First-principles data

Q: What does LAK on r²SCAN geometries give for an O atom (bonded to 2 In and 2 Ga; 2.87 Å from the defect) at interstitial H (charge -1; as a hydroxyl; nearest metals Zn at 2.2 Å, In at 2.4 Å, In at 2.6 Å, In at 2.8 Å and Ga at 3.3 Å) in amorphous In-Ga-Zn-O (In:Ga:Zn = 2:3:1) (remark: such values missed their lab check; a learned potential made the glass; metals trap two of the electrons, and in HSE06 such forms are almost never as stable as charge +1)?
A: The quadrupole coupling C_Q of ¹⁷O is 2.35 MHz.

Task: estimate the r2SCAN result for an O atom (bonded to 3 In and 1 Ga; 3.60 Å from the defect) at interstitial H (charge -1; as a hydroxyl; nearest metals Zn at 2.6 Å, In at 2.6 Å, In at 2.9 Å, In at 2.9 Å and In at 3.0 Å) in amorphous In-Ga-Zn oxide (In:Ga:Zn = 2:1:2) (remark: such values missed their lab check; a learned potential made the glass; it may ionize in a larger cell; metals trap two of the electrons, and in HSE06 such forms are almost never as stable as charge +1).
Answer: quadrupole coupling C_Q of ¹⁷O 1.97 MHz and field-gradient asymmetry η 0.57

Task: estimate the HSE06 on r²SCAN geometries result for an O atom (bonded to 1 Ga and 2 Zn at 1.80 to 1.90 Å) in Ga-Zn-O in the amorphous phase (Ga:Zn at. ratio 2:1) (melt-quench model no. 4, without defects) (remark: such values missed their lab check; a learned potential made the glass).
Answer: quadrupole coupling C_Q of ¹⁷O 5.42 MHz

Task: estimate the HSE06 on r²SCAN geometries result for an O atom (bonded to 4 In; 2.84 Å from the defect) at an O vacancy with one H 2.8 Å away (charge -1; as H on metal; the missing O was bonded to 3 In; the metals nearest to the vacant site are In at 1.6 Å, In at 1.8 Å, In at 2.3 Å, In at 3.2 Å and Ga at 3.6 Å) in amorphous In-Ga-Zn-O (In:Ga:Zn = 3:1:1) (remark: such values missed their lab check; a learned potential made the glass; it may ionize in a larger cell; metals trap two of the electrons, and in HSE06 such forms are almost never as stable as charge +1).
Answer: quadrupole coupling C_Q of ¹⁷O 2.28 MHz

Task: estimate the r2SCAN result for an O atom (bonded to 3 In; 3.79 Å from the defect) at interstitial H (charge -1; as H on metal; nearest metals In at 1.8 Å, In at 2.0 Å, In at 2.9 Å, In at 3.1 Å and In at 3.1 Å) in amorphous In2O3 (remark: such values missed their lab check; a learned potential made the glass; usually not the lowest form at this charge; includes a lasting rearrangement of the glass).
Answer: quadrupole coupling C_Q of ¹⁷O -3.39 MHz and field-gradient asymmetry η 0.81

Q: What does LAK on r²SCAN geometries give for an O atom (neighbours Ga at 1.85 Å (which has 4 O), Ga at 1.92 Å (4 O), In at 2.10 Å (6 O); 2.37 Å from the defect) at interstitial H (charge -1; as H on metal; nearest metals Ga at 1.7 Å, Zn at 1.8 Å, Zn at 2.3 Å, Ga at 2.4 Å and Ga at 3.5 Å) in amorphous In-Ga-Zn-O (In:Ga:Zn = 1:1:2) (remark: such values missed their lab check; a learned potential made the glass; usually not the lowest form at this charge)?
A: The quadrupole coupling C_Q of ¹⁷O is 4.87 MHz and the field-gradient asymmetry η is 0.46.

Q: What does HSE06 on r²SCAN geometries give for an O atom (bonded to 4 In; 3.00 Å from the defect) at an O vacancy holding one H (charge -1; as H on metal; the missing O was bonded to 3 In; nearest metals In at 1.9 Å, In at 2.0 Å, In at 3.4 Å, In at 3.5 Å and Zn at 3.5 Å) in In-Zn-O in the amorphous phase (In:Zn at. ratio 5:1) (remark: such values missed their lab check; a learned potential made the glass; it may ionize in a larger cell; metals trap two of the electrons, and in HSE06 such forms are almost never as stable as charge +1)?
A: The quadrupole coupling C_Q of ¹⁷O is -2.74 MHz.

Q: What does r2SCAN give for an O atom (bonded to 1 In, 1 Ga and 1 Zn; 3.06 Å from the defect) at an O vacancy with one H 3.5 Å away (charge -1; as H on metal; the missing O was bonded to 3 In and 1 Ga; the metals nearest to the vacant site are In at 1.6 Å, In at 1.8 Å, In at 2.2 Å, Zn at 3.5 Å and Ga at 3.6 Å) in amorphous InGaZnO4 (remark: such values missed their lab check; a learned potential made the glass; metals trap two of the electrons, and in HSE06 such forms are almost never as stable as charge +1; the sign means little, as η is near 1)?
A: The quadrupole coupling C_Q of ¹⁷O is 4.82 MHz and the field-gradient asymmetry η is 0.96.

Q: What does r2SCAN give for an O atom (bonded to 3 Ga at 1.87 to 1.90 Å) in amorphous Ga2O3 (melt-quench model no. 7, without defects) (remark: such values missed their lab check; a learned potential made the glass)?
A: The quadrupole coupling C_Q of ¹⁷O is 6.50 MHz and the field-gradient asymmetry η is 0.36.

Q: What does r2SCAN give for an O atom (bonded to 2 Ga and 1 Zn; to 1 In, 2 Ga and 1 Zn without the defect; 3.63 Å from the defect) at an O vacancy (charge +2; the missing O was bonded to 2 Ga and 1 Zn; nearest metals Ga at 1.6 Å, Ga at 2.4 Å, Zn at 2.7 Å, Ga at 3.0 Å and Ga at 3.5 Å) in amorphous In-Ga-Zn-O (In:Ga:Zn = 1:4:1) (remark: such values missed their lab check; a learned potential made the glass; includes a lasting rearrangement of the glass)?
A: The quadrupole coupling C_Q of ¹⁷O is 4.97 MHz and the field-gradient asymmetry η is 0.70.

Task: estimate the HSE06 on r²SCAN geometries result for an O atom (bonded to 1 Ga and 3 Zn; 3.86 Å from the defect) at an O vacancy holding two H (charge 0; as two H on metals; the missing O was bonded to 1 Ga and 3 Zn; nearest metals Zn at 1.6 Å, Ga at 2.0 Å, Zn at 2.2 Å, Zn at 2.3 Å and Ga at 3.3 Å) in Ga-Zn-O in the amorphous phase (Ga:Zn at. ratio 1:5) (remark: such values missed their lab check; a learned potential made the glass; the sign means little, as η is near 1).
Answer: quadrupole coupling C_Q of ¹⁷O -2.74 MHz

Q: What does LAK on r²SCAN geometries give for an O atom (bonded to 2 In, 1 Ga and 1 Zn; 3.46 Å from the defect) at an O vacancy (charge +2; the missing O was bonded to 2 In and 1 Ga; nearest metals In at 2.3 Å, Ga at 2.6 Å, In at 2.8 Å, Zn at 3.0 Å and In at 3.8 Å) in amorphous In-Ga-Zn oxide (In:Ga:Zn = 4:1:1) (remark: such values missed their lab check; a learned potential made the glass)?
A: The quadrupole coupling C_Q of ¹⁷O is 1.97 MHz.

Task: estimate the r2SCAN result for an O atom (bonded to 3 In at 2.07 to 2.14 Å) in In-Ga-O in the amorphous phase (In:Ga at. ratio 2:1) (melt-quench model no. 5, without defects) (remark: such values missed their lab check; a learned potential made the glass).
Answer: quadrupole coupling C_Q of ¹⁷O 5.44 MHz and field-gradient asymmetry η 0.23

Q: What does r2SCAN give for an O atom (bonded to 4 Zn at 1.88 to 2.03 Å) in In-Zn-O in the amorphous phase (In:Zn at. ratio 1:5) (melt-quench model no. 3, without defects) (remark: such values missed their lab check; a learned potential made the glass; the sign means little, as η is near 1)?
A: The quadrupole coupling C_Q of ¹⁷O is -1.81 MHz and the field-gradient asymmetry η is 0.98.

Task: estimate the HSE06 on r²SCAN geometries result for an O atom (bonded to 2 In and 2 Ga; 2.85 Å from the defect) at interstitial H (charge -1; as H on metal; nearest metals Ga at 1.5 Å, In at 2.0 Å, In at 2.8 Å, Ga at 3.1 Å and In at 3.5 Å) in amorphous In-Ga oxide (In:Ga = 1:1) (remark: such values missed their lab check; a learned potential made the glass; usually not the lowest form at this charge).
Answer: quadrupole coupling C_Q of ¹⁷O 2.07 MHz

Q: What does HSE06 on r²SCAN geometries give for an O atom (bonded to 2 Ga and 1 Zn; 2.99 Å from the defect) at an O vacancy holding two H (charge +2; as one H on metal and a hydroxyl; the missing O was bonded to 2 Ga and 1 Zn; nearest metals Ga at 1.7 Å, Ga at 1.9 Å, Zn at 2.3 Å, Zn at 2.7 Å and Ga at 3.4 Å) in Ga-Zn-O in the amorphous phase (Ga:Zn at. ratio 1:1) (remark: such values missed their lab check; a learned potential made the glass)?
A: The quadrupole coupling C_Q of ¹⁷O is 6.13 MHz.